Task: estimate the ωB97M-V//r2SCAN+rVV10 result for the reaction O-H* + SiH3(NiPr2) → O-SiH3* + HNiPr2 (first ligand exchange) on 4H-SiC(0001) with every top Si atom capped by one OH (in-plane supercell area 0.98 nm²) (remark: r2SCAN+rVV10 missed its lab check on barriers; a higher saddle may lie on the way; a lower path may exist; on the hexagonally stacked one of this polytype's two terraces; the by-product is still bonded).
Answer: reverse activation energy from the adsorbed products 0.48 eV

Q: What does rev-vdW-DF2//r2SCAN+rVV10 give for the reaction SiH3* → SiH2* + H* (decomposition of an adsorbed fragment; the group's H moves to a surface Si atom that is two bonds from its site) at the two atoms of one dimer (Si-SiH3 and Si-H) on otherwise clean Si (001)-2×1 surface with +3.0% in-plane lattice strain (in-plane supercell area 2.51 nm²) (remark: r2SCAN+rVV10 missed its lab check on barriers; a bare dimer is flat rather than buckled in some state; a spin crossing wasn't calculated; its electronic state is in doubt; on this stretched face a flat dimer may be lower)?
A: The reverse activation barrier E$_{a}$(rev) is 0.36 eV.

Task: estimate the rev-vdW-DF2//r2SCAN+rVV10 result for the etch step (*N)SiF3 + HCl(g) + H2O(g) → *NH + H2O(g) + SiClF3(g) (HCl breaking the last Si-N back bond, with H2O as the proton's relay; once the site has reacted with 2 HF; the site also has a dative bond) on β-Si$_{3}$N$_{4}$(0001) with a NH$_{2}$ coverage of 6.0 nm⁻² and a NH coverage of 6.0 nm⁻² (1.50 nm² slab cell) (remark: r2SCAN+rVV10 missed its lab check on barriers; a higher saddle may lie on the way; other bonds change too; the by-product is still bonded; the reference surface relaxed to a lower form; the saddle covers only a later part of the step; the saddle covers only part of the step).
Answer: reverse activation energy from the adsorbed products 0.93 eV

Q: What does HSE06 give for a near-interfacial In DB backed by one O and two As in the HfO$_{2}$/InAs(001) heterostructure (In-terminated substrate) (0.3 Å into the InAs from interface 1, the upper cation-terminated (001) face of InAs against HfO2, total charge 0, reaction: among the atoms of In• + HF, a step that breaks As-In and F-H and forms As-H) (remark: one path at one site in one model; a more direct path may be much lower; not checked against measurements)?
A: The backward barrier is 0.85 eV.

Q: What does HSE06 give for a Si dangling bond (backed by three O) near the interface of SiO2 on Si(110) (4.3 Å into the amorphous SiO2 from interface 2, total charge 0, reaction: Si• + H2O → Si-OH + H) (remark: one path at one site in one model; an end point may not be fully relaxed; the climb out of an intermediate well exceeds this barrier; more than one step, with one saddle converged; not checked against measurements)?
A: The backward barrier is 0.67 eV.

Q: What does RPBE//r2SCAN+rVV10 give for the etch step H2O2(g) → H2O (near the surface, with no covalent bond to it) + O (on the site's neighbour Ge and a further Ge), with the surface's Ge-Ge parted (the first reaction of H2O2 near the Si-Ge back bond of (*Ge)(*GeH)(*Si)SiH) on H-terminated Si$_{0.5}$Ge$_{0.5}$(100)-(2×1) with one H per dimer atom (near the site: one Ge that starts bonded to Si at 2.40, Ge at 2.43, Ge at 2.45 and Ge at 2.45 Å, 1.22 nm² cell) (remark: r2SCAN+rVV10 missed its lab check on barriers; a structure isn't fully relaxed; another bond may react more easily; one random arrangement of the alloy)?
A: The backward barrier is 2.08 eV.

Q: What does ωB97M-V//r2SCAN+rVV10 with a CCSD(T) cluster correction give for the reaction BH2* → BH* + H* (decomposition of an adsorbed fragment; the group's H moves to a surface C atom that is bonded to its site) at the two atoms of one dimer (C-BH2 and bare C) on otherwise H-covered diamond(001)-2×1 (1.01 nm² cell) (remark: r2SCAN+rVV10 missed its lab check on barriers; other bonds change too; the surface rearranged as it relaxed)?
A: The reverse activation barrier E$_{a}$(rev) is 0.96 eV.

Q: What does RPBE//r2SCAN+rVV10 give for the reaction Al-O-H* + SiMe3(NMe2) → Al-O-SiMe3* + HNMe2 (next cycle's ligand exchange; following O-H* + AlMe3 → O-AlMe2* + CH4 and then O-AlMe2* + H2O → O-AlMe(OH)* + CH4 and then O-AlMe(OH)* + H2O → O-Al(OH)2* + CH4; the grafted Al is bonded to one O and one OH of the surface) on α-cristobalite SiO2(101) with 4.9 single silanols per nm² (1.63 nm² cell) (remark: r2SCAN+rVV10 missed its lab check on barriers; a higher saddle may lie on the way; the barrier may be largely the molecule's release from another site; the saddle covers only a later part of the step; the saddle covers only part of the step; the starting surface has a lower form)?
A: The reverse activation energy relative to the adsorbed products is 1.48 eV.

Q: What does HSE06-D3(BJ)//r2SCAN+rVV10 give for the reaction O-H* + Ta(NMe2)5 → O-Ta(NMe2)4* + HNMe2 (first ligand exchange) on hydroxylated bixbyite In2O3(111), with 3.4 bridging OH per nm² (1.78 nm² cell) (remark: r2SCAN+rVV10 missed its lab check on barriers; a barrierless path may exist; charge probably enters the slab's conduction band, so it's sensitive to the k-mesh and method)?
A: The reverse activation energy from the adsorbed products is 0.88 eV.

Q: What does RPBE give for DB_Si (back-bonded to 1 Ge + 1 O + 1 Si) in the near-interface region of SiO$_{2}$/Si$_{0.5}$Ge$_{0.5}$(001) with Si$_{0.5}$Ge$_{0.5}$ strained in plane to Si (0.7 Å into the Si0.5Ge0.5 from interface 2, total charge 0, reaction: Si-H + HF → Si-F + H2) (remark: one path at one site in one model; the products have a lower arrangement; not checked against measurements)?
A: The backward barrier is 1.51 eV and the energy change of the reaction (products minus reactants) is -0.33 eV.

Q: What does RPBE give for a near-interface Ga dangling bond with three N back-bonds at Al$_{2}$SiO$_{5}$/GaN(0001) (0.9 Å into the GaN from interface 1, the Ga face, (0001), of GaN against Al2SiO5, total charge 0, reaction: Ga-H → bare Ga + H on a nearby anion) (remark: one path at one site in one model; the products have a lower arrangement; not checked against measurements)?
A: The backward barrier is 0.07 eV and the energy change of the reaction (products minus reactants) is 1.83 eV.

Q: What does r2SCAN+rVV10 give for the etch step *RuO3 + *O → RuO4(g) (the Ru is an adatom, and takes O from the terrace) on Ru(10$\bar{1}$0) with 1.1 O/nm² on the terrace (0.92 nm² slab cell) (remark: not checked against measurements; a higher saddle may lie on the way; its electronic state is in doubt; r2SCAN+rVV10's magnetism here may be an artefact; the saddle may be that of another motion)?
A: The reverse activation energy from the adsorbed products is 0.60 eV.